According to PBE0-D3(BJ)//ωB97X-D3(BJ), the gas-phase ligand exchange MoCl5 + Si2H6 → MoHCl4 + SiH3SiH2Cl (remark: not checked against measurements) has a heat of reaction ΔH at 298 K of -27.8 kJ/mol. At the r2SCAN level, an In atom (bonded to 5 O; 3.99 Å from the defect) at interstitial H (charge -1; as a hydroxyl; nearest metals Zn at 2.5 Å, Ga at 2.5 Å, Zn at 2.5 Å, In at 2.6 Å and In at 2.8 Å) in In-Ga-Zn oxide (amorphous, 3:1:1 metal atomic ratio) (remark: such values missed their lab check, which had only other elements; a learned potential made the glass; it may ionize in a larger cell; metals trap two of the electrons, and in HSE06 such forms are almost never as stable as charge +1; includes a lasting rearrangement of the glass) shows a ¹¹⁵In quadrupolar coupling constant C_Q of 209 MHz and an electric field gradient asymmetry parameter of 0.38. At the RPBE on rescaled rev-vdW-DF2 geometries level, Si-terminated CoSi2(111) with one Si atom in the surface plane replaced by Ta (structural relaxation displaces tantalum from the site) (remark: the same calculation in rev-vdW-DF2 missed its lab check on pure metals; the thin clean slab is slightly more stable with its upper planes slid) shows an E_sub (Ta replacing Si, solid Ta and Si as references) of 0.70 eV and a segregation energy relative to the equivalent site 6.1 Å below the surface (negative if this site is favored) of 0.20 eV. According to harmonic transition-state theory on RPBE//rev-vdW-DF2, the conversion of surface-bound MoO2I2 and AlH2 into surface-bound AlH2I and MoO2I on Mo(110) (remark: a bond is so stretched that an adsorbate may be little more than its pieces; no saddle, and the path may rise further) has a common logarithm of the rate constant of the back reaction in s⁻¹ per site, at 300 °C and unit coverages of 0.4. At the binary-encounter-Bethe (BEB) theory on Hartree-Fock orbitals with an ωB97M-V threshold level, gaseous Pd(hfac) (name: (hexafluoroacetylacetonato)palladium) (remark: not checked against measurements; its ionization threshold is unsure; Hartree-Fock's electronic state may differ from DFT's) shows a total electron-impact ionization cross section at 10 eV of 0.0397 Å², a total electron-impact ionization cross section at 12 eV of 0.308 Å², a total electron-impact ionization cross section at 15 eV of 1.20 Å², a total electron-impact ionization cross section at 20 eV of 3.59 Å², a total electron-impact ionization cross section at 30 eV of 9.42 Å² and a total electron-impact ionization cross section at 50 eV of 16.1 Å². According to r2SCAN ΔSCF, a nitrogen-for-oxygen substitution complexed with a gallium-for-hafnium substitution (N_{O}–Ga_{Hf}) in ordered Hf0.5Zr0.5O2 (space group Pc, No. 7) (polar orthorhombic phase, Hf and Zr in alternate (001) planes, charge -2, on the O site with 2 Hf at 2.12 to 2.24 Å and 2 Zr at 2.15 to 2.26 Å, atom: Hf with 6 O at 2.04 to 2.30 Å and 1 N at 2.19 Å, 2.2 Å from the defect) (remark: such values missed their lab check, which had only other elements; the frozen core may make Hf's shifts 10 to 20% too large) has a Hf 4f core-level binding energy shift from the defect-free crystal of -0.74 eV, an initial-state term of ΔEB(Hf 4f) (defective minus perfect crystal) of -0.67 eV and a final-state contribution to the Hf 4f core-level shift relative to the perfect crystal of -0.07 eV. At the PBEsol on rescaled r2SCAN geometries level, brittle cleavage parallel to the (110) crystallographic plane of indium phosphide (InP) (space group F-43m, No. 216) (separated between two adjacent mixed In–P layers, originally 2.09 Å apart) (remark: not checked against measurements) shows an ideal work of separation to form two surfaces relaxed with (1×1) periodicity of 1.386 J m⁻², an ideal work of separation W_sep to create two unrelaxed surfaces of 2.20 J m⁻² and a σ_max of the rigid traction–separation curve (estimated at the r²SCAN peak position) of 14.3 GPa. At the r2SCAN level, a Ga atom (neighbours O at 1.81, 1.83, 1.83 and 1.89 Å; nearest metal Zn at 2.81 Å; 6.13 Å from the defect) at an O vacancy holding one H (charge 0; as H on metal; the missing O was bonded to 1 Ga and 2 Zn; nearest metals Zn at 1.5 Å, Zn at 2.1 Å, Ga at 2.7 Å, Ga at 3.0 Å and Ga at 3.4 Å) in Ga-Zn-O in the amorphous phase (Ga:Zn at. ratio 1:1) (remark: not checked against measurements; a learned potential made the glass; this method's Ga and In couplings were 30 to 70% too small in two measured radicals; the isotropic part lacks core polarization; this form is never the stable one in HSE06) shows a ⁶⁹Ga isotropic hyperfine coupling constant of 77.3 MHz, a principal hyperfine parameter Aii(⁶⁹Ga), smallest by absolute value of 73.8 MHz, an intermediate-magnitude principal component of the gallium-69 hyperfine interaction of 74.6 MHz and a ⁶⁹Ga hyperfine principal value (largest in magnitude) of 83.6 MHz. At the r2SCAN-D4//ωB97X-D3(BJ) level, the gas-phase ligand-exchange reaction Ga(C2H5)3 + Al(CH3)3 → Ga(C2H5)2(CH3) + Al(C2H5)(CH3)2 (remark: not checked against measurements) shows a heat of reaction ΔH at 298 K of 3.3 kJ/mol. According to HSE06, Zr on W's site in free-standing monolayer 2H-WTe2 (remark: such values missed their lab check) has an ε(-/2-) − Ev of 1.23 eV, an Ec − ε(-/2-) of 0.29 eV and a (-1/-2) charge transition level relative to the vacuum level of -3.76 eV. At the ωB97M-V/SMD//B3LYP-D4 level, the cleavage of the Ga–As bond by aqueous OH⁻ in the GaCl2(H2O)-AsH2 cluster model of GaAs (with 3 extra water molecules treated explicitly, 1 mol L⁻¹ etchant, via hydrolysis) (remark: this method missed its lab check; the metal has fewer neighbors than in many solids, so may react far more easily than its film; the metal may hold too few waters; ωB97M-V's barriers on metals are below measured ones) shows a free energy of activation ΔG_act (25 °C, max. rise from reactants or any prior minimum) of 107.5 kJ/mol and a base-10 logarithm of the per-bond Eyring rate in s⁻¹ at 25 °C and an etchant concentration of 1 mol L⁻¹ of -6.0. According to TASK on r2SCAN geometries, the 3C polytype of SiC (F-43m) with antimony substituting for 3.7% of the carbon at a dopant density of 1.8×10²¹ cm⁻³ (regularly spaced neutral dopants, constrained to the pristine r2SCAN cell, no SO coupling) (remark: not checked against measurements) has an impurity scattering potential for electrons (rms matrix element times cell volume) at q = 0.96 Å⁻¹ and 0.89 eV from the conduction band edge of 130 eV Å³. According to rev-vdW-DF2, adsorbed SiOCH3 on Si-terminated NbSi2(10-12) has a Bader net charge Q_ads of -0.10 e, a Δφ on adsorption at 1.53 nm² per adsorbate of -0.32 eV and a highest-frequency harmonic mode of the adsorbate of 3033 cm^-1. According to rev-vdW-DF2//r2SCAN+rVV10, the reaction O-H* + Ru(dmbd)(CO)3 → O-Ru(CO)3(dmbd·H)* (Ru(dmbd)(CO)3 = tricarbonyl(2,3-dimethylbutadiene)ruthenium) at a full inhibitor layer of bis(dimethylamino)dimethylsilane (bound by SiMe2(NMe2)2 + H* → SiC4H12N* + C2H7N; 2.1 per nm²), less one molecule per cell, on amorphous SiO2 with 4.1 OH per nm² (1.45 nm² cell) (remark: not checked against measurements; one patch of a glass that a learned potential made; the reference layer relaxed to a lower form; the slab has a lower form) has a ΔETS (vs. separated reactants) of 1.64 eV, an activation energy from the adsorbed state of 2.19 eV and a reaction energy before product desorption, relative to the separated reactants of -0.08 eV. At the LDA level, Hf0.5Zr0.5O2 (polar orthorhombic Pca2₁) doped with Mg on 3.12% of the cation sublattice and charge-balanced by vacancies on 1.56% of O sites (in-plane lattice fixed to the polar phase's (111) plane at -1% biaxial strain, most stable orientation of this phase, one Zr16Hf15MgO63 special quasirandom structure) (remark: not checked against measurements) shows a calculated energy gap (counting any defect levels) of 3.66 eV. At the r2SCAN-D4//ωB97X-D3(BJ) level, the gas-phase dissociative ionization e⁻ + AlH2(OiPr) → AlH(OiPr)⁺ + H + 2 e⁻ (remark: not checked against measurements) shows a reaction threshold energy from thermochemistry at 0 K of 10.23 eV. At the r2SCAN+rVV10 level, the reaction Ta-O + H2O → Ta-OH + H-O of one molecule with one Ta-O bond in amorphous Ta2O5 (at one 2.05 Å bond picked as typical, with the attacked Ta bonded to 6 O, and the leaving O to 3 Ta at angles of 108° and 124° to the bond, with the molecule beside it, before it reacts) (remark: a learned potential made the glass; other bonds change too) shows a net Bader charge of the tantalum atom under attack of 2.94 e, a q_Bader(leaving O) of -1.25 e, a Bader charge on the O atom of the molecule of -1.30 e and a transferred-H Bader charge of 0.67 e. At the r2SCAN-D4/SMD//B3LYP-D4 level, the aqueous oxidation of the Si-Si bond of Si(SiH3)(PH2)(OH)-SiH3 (a cluster model of silicon with phosphorus) by H2O2 (1 M etchant, +3 explicit H2O, multi-step oxidation) (remark: this method missed its lab check; the change with temperature is unreliable) shows a base-10 logarithm of the per-bond Eyring rate in s⁻¹ at 80 °C and an etchant concentration of 1 mol L⁻¹ of -3.0. At the r2SCAN+rVV10 level, zinc blende AlN with Ca on 25% of the cation sites and Hf on 25% of the cation sites (stress-free, one quasi-random Al24Ca12Hf12N48 cell) (remark: not checked against measurements) shows a cell length a of 4.716 Å. According to r2SCAN, a Zn atom (bonded to 5 O; 2.59 Å from the defect) at interstitial H (charge +1; as a hydroxyl; nearest metals Ga at 2.6 Å, Zn at 2.6 Å, Ga at 2.6 Å, Ga at 2.9 Å and Ga at 3.3 Å) in In-Ga-Zn oxide (amorphous, 2:3:1 metal atomic ratio) (remark: not checked against measurements; a learned potential made the glass; without the cell's charged background, about 0.2 eV higher per unit of positive charge; with the core hole its sign may differ) has a Zn 1s binding energy shift without final-state effects, relative to the Zn average in the defect-free film of -0.16 eV and a Zn 1s binding energy shift in the initial-state approximation, relative to the same atom without the defect of 0.30 eV. According to optB88-vdW//rev-vdW-DF2, SiI3OC(CH3)(CHC(CH3)(O))* → SiI2OC(CH3)(CHC(CH3)(O))* + I* on the Si-terminated (011) surface of MnP-type RhSi (b < a < c) (remark: the same calculation in rev-vdW-DF2 missed its lab check) has an energy of the activated complex relative to the reactant in the gas phase of -2.40 eV. At the r2SCAN+rVV10//rev-vdW-DF2 level, the reaction O2* → 2 O* on Ni-terminated δ-Ni2Si(100) (axes b < a < c) (remark: not checked against measurements) shows a ΔE_rxn (species adsorbed separately) of -3.91 eV. At the LC-ωPBE-D3(BJ)/SMD//B3LYP-D4 level, the aqueous oxidation of the Si-Si bond of Si(SiH3)F2-SiH3 (a cluster model of silicon) by H2O2 with H3O⁺ (3 further explicit waters, etchant at 1 mol/L, its parts already together, multistep oxidation) (remark: this method missed its lab check; the change with temperature is unreliable) shows a log₁₀(k_TST/s⁻¹) per bond (80 °C, [preassociated etchant] = 1 M) of -2.6. According to r2SCAN, interstitial Na in wurtzite ZnO (space group P63mc) has a Bader charge on Na for defect charge state q = +1 of 0.82 e. At the optB88-vdW//rev-vdW-DF2 level, the reaction cyclo[CCCH2CH2CHCHCH2CH]* + O* → cyclo[CCCH2CHCHCHCH2CH]* + OH* on Rh(211) (remark: not checked against measurements) shows a ΔE_rxn (species adsorbed separately) of -0.18 eV. At the LAK level, MnP-type PdSi (space group Pnma) (r2SCAN structure, axes b < a < c) shows a G/A (ballistic) across (111) of 0.553 ×10¹⁵ S/m². According to transition-state theory on r2SCAN+rVV10 (no better than guessing on published processes), the initial uptake of tetrakis(ethylmethylamido)hafnium with no inhibitor on bare Pt(111) versus amorphous SiO2 with 4.1 OH per nm² (precursor at 10 Pa) (remark: this method missed its lab check on sticking probabilities; first steps on ideal surfaces, not a film's selectivity; one patch of a glass that a learned potential made; the slab has a lower form; this approach missed its lab check on selectivity; uptake on Pt(111) may be too high; uptake on SiO2 may be too high) has a log10 of the Pt(111)/SiO2 uptake rate ratio at 150 °C of 0.0, a log10 of the Pt(111)/SiO2 uptake rate ratio at 250 °C of 0.0 and a log10 of the Pt(111)/SiO2 uptake rate ratio at 350 °C of 0.0. According to r2SCAN-D4//ωB97X-D3(BJ), the gas-phase dissociative electron attachment e⁻ + CuCp(SMe2) → Cu(SMe2)⁻ (as loosely held pieces) + Cp (remark: not checked against measurements; a ground state's spin is unsure) has a reaction threshold energy from thermochemistry at 0 K of 2.66 eV. At the r2SCAN-D4//ωB97X-D3(BJ) level, the NCO⁺ + SiF + 2e⁻ fragmentation channel of gas-phase SiF(NCO) under electron impact (remark: not checked against measurements) shows a reaction threshold energy from thermochemistry at 0 K of 16.57 eV. At the HSE06 on r2SCAN geometries level, an In atom (bonded to 5 O; 3.20 Å from the defect) at interstitial H (charge +1; as a hydroxyl; nearest metals Ga at 2.4 Å, Ga at 2.6 Å, Zn at 2.7 Å, Zn at 2.9 Å and In at 3.2 Å) in amorphous InGaZnO4 of low density (4.75 g/cm³) (remark: such values missed their lab check, which had only other elements; a learned potential made the glass) shows a ¹¹⁵In quadrupolar coupling constant C_Q of 129 MHz. At the ωB97M-V//ωB97X-D3(BJ) level, the gas-phase dissociative ionization e⁻ + GaH3(PMe3) → GaH3 + PMe3⁺ + 2 e⁻ (remark: not checked against measurements) shows a reaction threshold energy from thermochemistry at 0 K of 8.75 eV. At the CCSD(T)//ωB97X-D3(BJ) level, the gas-phase ion-pair dissociation e⁻ + CrO2H2 → Cr(O)H2⁺ (rearranged) + O⁻ + e⁻ (remark: not checked against measurements; some of this molecule's thresholds have a large triples correction; spin-contaminated) shows a reaction threshold energy from thermochemistry at 0 K of 12.18 eV.